Computed values

## SnBeS₂ (Cm, #8), 2D slab, layer number N = 1
PBE+D3 results
remark: doubtful
ionization potential (IP): 5.8 eV

## ordered Ge₀.₂₅Si₀.₇₅O₂ (Cmmm, #65), neutral native O interstitial (Oᵢ), 24-atom supercell, elemental reference states
r2SCAN results
defect formation energy: 4.8 eV

## AlN, (10-10) surface, 13.5 Å thick layer
PBE results
electron affinity χ: 2.9 eV
lab value: AlN (P63mc): electron affinity = 1.9 eV

## InSbTe3 (C2/m)
r2SCAN+rVV10 results
remark: doubtful
electronic DOS in a window of about ±0.2 eV centered on the Fermi energy: 0.157 states/eV per atom

## Sn3GeS8 (P2/m), sheet, 1 layer
PBE0@PBE results
electron affinity χ: 4.8 eV

## ScInN2 (C2/m)
PBE results
electron effective mass: 0.59 mₑ

## ordered Hf₀.₆Zr₀.₄N (C2/m, #12), (100) surface, 14.0 Å thick layer
PBE results
WF: 3.9 eV

## ZrTi₅N₆ (C2/m, #12), (010) surface, 9.2 Å thick layer
PBE results
mean nearest-neighbour (NN) spacing: 2.056 Å
slab thickness d between the centres of the outermost atoms: 7.595 Å
smallest interatomic separation: 2.010 Å